{"formula": "tetragonal (P42/nmc) phase of ZrO2 doped with Ca on 3.12% of cation sites, with 1.56% of the O sites vacant for charge compensation", "case": "lattice-matched to the polar phase's (001) plane under -2% biaxial strain, own minimum-energy orientation, cation disorder from a single Zr31CaO63 SQS", "xc": "GGA-PBEsol", "remark": "not checked against measurements", "theoretical band gap (counting any defect levels) [eV]": 3.8}
{"formula": "O vacancy near the monoclinic-HfO2(001)/amorphous-SiO2 interface", "case": "2.2 Å into the amorphous SiO2 from interface 1, total charge +1, reaction: among the atoms of Si-H-Si, a step that breaks Hf-O, Hf-O, Si-O, Si-O and Si-H and forms Si-Si and O-H", "xc": "HSE", "remark": "one path at one site in one model; may include a change elsewhere in the stack; the products have a lower arrangement; not checked against measurements", "reaction energy (final less initial state) [eV]": 2.23}